Calculations on an O_N center (next to 2 Nb and 4 W) in NbW2CN2 [Amm2, no. 38] (25% O-doped) with LAK yield a density of states within about 0.4 eV of the Fermi level of 0.367 states/eV per atom.